DFT results

compound, system, theory, remark, "intrinsic coercive field from the maximum slope of the switching path, forward [MV/cm]", "intrinsic coercive field for backward switching, from the steepest slope of the energy path [MV/cm]"
"calcium- and hafnium-codoped wurtzite GaN, with 12.5% and 12.5% of cation sites occupied, respectively", "zero stress, one Ga36Ca6Hf6N48 SQS supercell, coherent switching path through the planar layered-hexagonal structure", r2SCAN+rVV10, this method missed its lab check; real films switch at far lower fields, 24.4, 24.7